Simulation summary

PBEsol predicts that the m-HfO$_2$(-111)-supported Ta_5 cluster (bare support) (lowest form found, unreacted with the surface) (remark: the same calculation in r2SCAN+rVV10 missed its lab check) has an energy per atom above the bulk-metal reference of 2.30 eV and an average binding energy per atom of the supported cluster, free-atom reference (positive = bound) of 6.63 eV.